Calculations on inward diffusion of O at the Ru(10-11) surface (the most weakly bound atom of an adsorbed layer of 10.6 O atoms/nm² (7 per cell), with the others left on the surface, from its most stable site on the surface to that up to 2.15 Å deep) with BEEF-vdW + harmonic transition-state theory on rescaled rev-vdW-DF2 geometries and vibrations (remark: not checked against measurements) yield a log10 k (k in s⁻¹) at 200 °C of -12.9, a log10 k (k in s⁻¹) at 300 °C of -8.5 and a log10 k (k in s⁻¹) at 400 °C of -5.3.

Calculations on inward migration of atomic hydrogen at the (110) surface of molybdenum (weakest-bound adatom at 10.7 H/nm² coverage (6 per cell), other adatoms staying on the surface, most stable surface site → most stable site within 2.15 Å below the surface, tunneling neglected) with RPBE + harmonic transition-state theory on rescaled rev-vdW-DF2 geometries and vibrations (remark: not checked against measurements; rough, as the saddle is mainly a motion of other atoms; the saddle leads to a state with another adatom moved) yield a log10 k (k in s⁻¹) at 200 °C of 1.1, a log10 k (k in s⁻¹) at 300 °C of 3.2 and a log10 k (k in s⁻¹) at 400 °C of 4.7.

Calculations on outward hopping of F at the Si termination of IrSi(011) (cell convention b < a < c, the least tightly bound atom in a 5.1 F/nm² overlayer (4 per cell), the others kept adsorbed, most stable site with 2.15 Å ≤ d ≤ 4.3 Å → most stable site with d ≤ 2.15 Å, d the depth) with BEEF-vdW + harmonic transition-state theory on rescaled rev-vdW-DF2 geometries and vibrations (remark: not checked against measurements; a whole plane shifted sideways, so it may depend on the slab's size) yield a log10 k (k in s⁻¹) at 200 °C of 6.0, a log10 k (k in s⁻¹) at 300 °C of 7.2 and a log10 k (k in s⁻¹) at 400 °C of 8.1.

Calculations on the reaction Si-O + HBr → Si-Br + H-O of one molecule with one Si-O bond in amorphous SiOₓ with x = 1.75 (modelled as Si40O70) (at one 1.65 Å bond picked for a low transition state, with the attacked Si bonded to 3 O and 1 Si, and the leaving O to 2 Si at an angle of 135° to the bond) with transition-state theory on r²SCAN+rVV10 (remark: not checked against measurements; the glass is a bond-switching model; may be several orders of magnitude too high; rough, as the saddle's unstable mode wasn't resolved; no tunnelling or back reaction) yield a log10(k/s⁻¹) at 25 °C, with the molecule already next to the bond of 2.8 and a log10 of the rate in s⁻¹, normalized per bond, at the equilibrium gas loading for 1 bar and 25 °C of -2.3.

With BEEF-vdW + harmonic transition-state theory on rescaled rev-vdW-DF2 geometries and vibrations, we obtain for bulkward diffusion of F at δ-Ni₂Si(100) (Ni termination) (in the b < a < c setting, the least strongly adsorbed atom of 5.7 F atoms/nm² (3 atoms/cell), the others still on the surface, from the most stable adsorbed site to the most stable site in the top 2.15 Å) (remark: not checked against measurements; the saddle leads to a state with another adatom moved) a log10 k (k in s⁻¹) at 200 °C of -21.0, a log10 k (k in s⁻¹) at 300 °C of -15.1 and a log10 k (k in s⁻¹) at 400 °C of -11.1.

Calculations on the reaction Si-H + HBr → Si-Br + H2 of one molecule with one Si-H bond in amorphous Si₄₀C₄₄H₆₀ (SiC:H, [H] = 42 at.%) (one typical 1.48 Å Si–H bond, bonded neighbours: 1 H and 3 C for the target Si, 1 Si for the outgoing H) with transition-state theory on r²SCAN+rVV10 (remark: not checked against measurements; the glass is a bond-switching model; may be several orders of magnitude too high; no tunnelling or back reaction) yield a log10(k/s⁻¹) at 25 °C, with the molecule already next to the bond of -7.7 and a log10 of the rate in s⁻¹, normalized per bond, at the equilibrium gas loading for 1 bar and 25 °C of -25.0.

Calculations on N in-diffusion at Al/Ni-terminated NiAl(110) (10.0 nitrogen adatoms per square nanometer (7 per cell), all left on the surface but the most weakly bound, which moves from its best buried site no deeper than 2.15 Å to its best site 2.15 to 4.3 Å deep) with RPBE + harmonic transition-state theory on rescaled rev-vdW-DF2 geometries and vibrations (remark: not checked against measurements; the layer reconstructs the surface, and other reconstructions may be lower) yield a log10 k (k in s⁻¹) at 200 °C of 9.6, a log10 k (k in s⁻¹) at 300 °C of 10.2 and a log10 k (k in s⁻¹) at 400 °C of 10.6.